Task: estimate the r2SCAN+rVV10 result for a free-standing Hf0.5Zr0.5O2 slab (parent phase: polar orthorhombic Pca21, orientation: (011), cation layers: 8) (spontaneous polarization along c, Hf/Zr/Hf/Zr plane sequence, 3 H2O/37 Å² adsorbed on each face, 1 H⁺/37 Å² shifted from the + face to the − face) (remark: not checked against measurements).
Answer: bond length averaged over cation layer 7 counting inward from the face toward which the polarization points 2.139 Å and bond length averaged over cation layer 8 counting inward from the face toward which the polarization points 2.126 Å

Q: What does r2SCAN+rVV10 give for a free-standing (110) film of 8 cation layers cut from polar orthorhombic (Pca21) HfO2 (polar axis c, with 3 × (O added as a peroxide) on each face per 36 Å² cell) (remark: not checked against measurements)?
A: The average bond distance in metal layer 7 counting from the face with the higher vacuum energy is 2.130 Å and the average bond distance in metal layer 8 counting from the face with the higher vacuum energy is 2.104 Å.